Q: What does HSE06 give for RuPbSe4 (space group #65)?
A: The computed band gap E_g is 0.00 eV.

Task: estimate the r2SCAN result for palmierite-type V2Sr3O8 (+1.2% uniaxial deformation along [0001]) (remark: doubtful).
Answer: orientationally averaged effective hole mass (harmonic average) 2.197 m_0